Simulation summary

| Crystal | Symmetry | Case | Method | Remark | Result |
|---|---|---|---|---|---|
| InGaZnO4 | P2/m | vanadium (V, which isn't a vacancy) on Ga's site, Ga and Zn ordered in rows, charge +1, spin 1/2, about Cs symmetry, nucleus: V with 5 O at 1.71 to 2.12 Å, part of the defect and with the most spin | HSE06 | transition-metal guests' couplings missed their lab check; the orbital term is left out, and may be large | principal ⁵¹V hyperfine value (smallest in size) -7.86 MHz; principal ⁵¹V hyperfine value (middle in size) -8.95 MHz; principal ⁵¹V hyperfine value (largest in size) -342 MHz; core-polarization part of the isotropic ⁵¹V hyperfine coupling -243 MHz |
| As in place of one N atom in the top plane of the TiN(100) surface | - | As relaxes off the site | r2SCAN+rVV10 on rescaled rev-vdW-DF2 geometries | the same calculation in rev-vdW-DF2 missed its lab check on pure metals | substitution energy (As taken from gaseous AsH3 minus 3/2 H2, N returned to gaseous NH3 minus 3/2 H2) -0.61 eV |
| YAl3N4 | Cm | Ta on Al's site, an ordered alloy, on the 2a site with 4 N neighbours at a mean 1.95 Å | HSE06 | - | distance from the Ta atom to its nearest neighbour, N (charge +2) 1.91 Å; displacement of the Ta atom from the lattice site (charge +2) 0.06 Å; distance from the Ta atom to its nearest neighbour, N (charge +1) 1.93 Å; displacement of the Ta atom from the lattice site (charge +1) 0.15 Å; distance from the Ta atom to its nearest neighbour, N (charge 0) 1.93 Å; displacement of the Ta atom from the lattice site (charge 0) 0.24 Å |
| glassy LaAlO3 | - | reaction La-O + NH3 → La-NH2 + H-O of one molecule with one La-O bond, at one 2.79 Å bond picked for a low transition state, with the attacked La bonded to 6 O, and the leaving O to 4 La at angles of 87°, 127° and 130° to the bond | r2SCAN+rVV10 | a learned potential made the glass; other bonds change too | zero-point correction to the energy of the molecule beside the bond before it reacts (relative to the free gas and the empty glass) 0.17 eV |
| the reaction Co(EtCp)2(g) + AlH3(N(CH3)3)(g) → CoAl(s) + 3/4 CH2CHCCH(g) + 13/2 C2H4(g) + HCN(g) | - | - | RPBE//rev-vdW-DF2 | this method missed its lab check, putting depositions too far uphill | electronic reaction energy 3.26 eV; reaction free energy with each gas at 1 bar (200 °C) -2.05 eV; reaction free energy with each gas at 1 bar (300 °C) -3.08 eV; reaction free energy with each gas at 1 bar (400 °C) -4.10 eV |
| the reaction AlHI* → AlI* + H* on Al-terminated Al3Ti(110) | - | - | rev-vdW-DF2 | - | Al-H distance in the transition state (breaking bond) 2.42 Å; magnitude of the transition state's imaginary frequency (rigid slab) 366 cm-1; net Bader charge on the adsorbate in the transition state -0.96 e; zero-point correction to the forward barrier -0.06 eV |
| BCl2 on the (111) surface of copper | - | - | r2SCAN+rVV10//rev-vdW-DF2 | the same calculation in rev-vdW-DF2 missed its lab check | formation energy (against HCl(g), BH3(g) and H2(g)) -2.18 eV |
| bare ruthenium(0001) | - | reaction [C5H5N]* + Ru(PhEt)(Et-chd) → [C5H5N]Ru(PhEt)* + Et-chd (Ru(PhEt)(Et-chd) = (1-ethyl-1,4-cyclohexadiene)(ethylbenzene)ruthenium) at a full inhibitor layer of pyridine (bound by pyridine → pyridine*; 2.5 per nm²), less one molecule per cell,, 1.57 nm² cell | r2SCAN+rVV10 | not checked against measurements | reaction energy (from the separated reactants to the separated products) -1.38 eV |
| CH3CCH* → CH3CC* + H* step on the Si-terminated IrSi(011) slab (axes b < a < c) | - | - | RPBE//rev-vdW-DF2 | not checked against measurements | reaction energy (each species adsorbed separately) 0.52 eV |
| rearranged F-bearing amorphous Al2O3 surface in which 0.9 O atoms per nm² have each been replaced by 2 F | - | 1.11 nm² cell | r2SCAN+rVV10 | from a provisional projection; one patch of a glass that a learned potential made | mean F-Al ICOHP (added F bonded to 2 Al, with at least one of those over 0.6 Å above it) -5.30 eV; mean F-Al bond order ICOBI (added F bonded to 2 Al, with at least one of those over 0.6 Å above it) 0.39 |
| OH-terminated amorphous HfO2 (6.7 OH nm⁻²) | - | reaction [C2H5O]* + Hf(NMe2)4 → NMe2* + [C2H5O]Hf(NMe2)3 (Hf(NMe2)4 = tetrakis(dimethylamido)hafnium) at a full inhibitor layer of ethanol (bound by EtOH + OH* → C2H5O* + H2O; 5.9 per nm²), less one molecule per cell,, 1.19 nm² cell | r2SCAN+rVV10 | not checked against measurements; one patch of a glass that a learned potential made | reaction energy (from the separated reactants to the adsorbed products) -0.55 eV; reaction energy (from the separated reactants to the separated products) 0.28 eV |
| gaseous Mo(MeCp)(CO)(NO)⁺ | - | doublet, cation of: carbonyl(methylcyclopentadienyl)(nitrosyl)molybdenum | ωB97X-D3(BJ) | - | zero-point energy 3.593 eV |
| zinc-blende AlP | F-43m | Si on P's site | DD-RSH-CAM | this method missed its lab check on levels | emission width at 300 K (electron capture at charge 0) 0.38 eV |
| free-standing monolayer h-BN with a four-atom hole (one N and its three neighbours) whose 6 rim atoms each carry one H, plus one adsorbed Ru atom | - | at the transition state for passing through | r2SCAN+rVV10 | - | deformation energy of the sheet 1.00 eV |
| Dy2O3 | Ia-3 | Si on Dy's site, on the 24d site with 6 O neighbours at a mean 2.28 Å | r²SCAN | this charge state isn't settled | Bader charge of the Si atom (defect charge +1) 3.27 e; Bader charge of the Si atom (defect charge -2) 1.09 e |
| wz-Al0.75Sc0.25N with a cation-site Lu concentration of 4.17% | - | stress-free, one quasi-random Al34Sc12Lu2N48 cell, single domain | r2SCAN+rVV10 | - | clamped-ion piezoelectric constant e33 -0.50 C/m²; internal-strain part of the piezoelectric constant e33 2.76 C/m²; clamped-ion elastic constant C33 378 GPa |